Calculated properties

L12 Cu3Pd in Pm-3m, No. 221, point defect Re_Pd, 1 in 8
functional: PBEsol
density of states within about 0.4 eV of the Fermi level: 0.509 states/eV per atom

Mg2YPd4Sn in R-3m, neutral Mg vacancy, 32-atom cell
functional: rMS-RPBEl
density of states within about 0.4 eV of the Fermi level: 0.374 states/eV per atom

Rh2LaP2 in P3_221, No. 154, point defect V_La⁰, 30-atom cell
functional: r2SCAN
density of states within about 0.4 eV of the Fermi level: 0.463 states/eV per atom

ordered SrAg2Sn0.5Ge1.5 in C222, No. 21, point defect Pd_Ag (site 1 of 3), 1 in 12
functional: PBEsol
density of states within about 0.4 eV of the Fermi level: 0.422 states/eV per atom

Ru5Mo2 in R-3m, No. 166
functional: LAK
density of states within about 0.4 eV of the Fermi level: 1.084 states/eV per atom

V3Al in Pm-3n
functional: OFR2
density of states within about 0.4 eV of the Fermi level: 1.384 states/eV per atom
spin polarisation near the Fermi level: -6.90 %
largest spin moment on one atom: 0.354 μB

Co3PdNi6 in P21/m, Fe substituting for Pd, 1 in 4
functional: r2SCAN
density of states within about 0.4 eV of the Fermi level: 0.928 states/eV per atom
spin polarisation near the Fermi level: -70.07 %
net spin moment of the cell: 43.68 μB
largest spin moment on one atom: 3.224 μB

Ti2Pd9Ge in P4/mmm, Li substituting for Pd (site 3 of 4), 1 in 36
functional: PBEsol
density of states within about 0.4 eV of the Fermi level: 0.372 states/eV per atom

ordered Zr0.5Ti0.5PdCuAl in P-4m2, No. 115
functional: PBEsol
density of states within about 0.4 eV of the Fermi level: 0.457 states/eV per atom

Y2GaAu in Amm2
functional: LDA
density of states within about 0.4 eV of the Fermi level: 0.766 states/eV per atom

SnGa6AgCa2 in C222, No. 21, point defect Sr_Ca, 1 in 6
functional: HSE06
density of states within about 0.4 eV of the Fermi level: 0.192 states/eV per atom

Pd2Ca3 in P4/mbm, No. 127, point defect V_Pd⁰, 30-atom cell
functional: r2SCAN
density of states within about 0.4 eV of the Fermi level: 0.460 states/eV per atom

LaGe in Pnma, Ga substituting for Ge, 12.5% Ga
functional: r2SCAN
density of states within about 0.4 eV of the Fermi level: 0.752 states/eV per atom

Sc4Ir3Ni in I4/mmm, Co substituting for Ir (site 1 of 2), 1 in 12
functional: PBEsol
density of states within about 0.4 eV of the Fermi level: 0.446 states/eV per atom

PbAl3Ca8Ba4 in Cm, No. 8
functional: r²SCAN+rVV10
density of states within about 0.4 eV of the Fermi level: 0.805 states/eV per atom

NiRh2Sc in P4/mmm, No. 123, point defect Pt_Ni, 1 in 8
functional: PBEsol
density of states within about 0.4 eV of the Fermi level: 1.042 states/eV per atom